Calculated properties

formula	symmetry	method	electron band mass [m_e]
HfSn2PtS8	P3m1	TM	0.59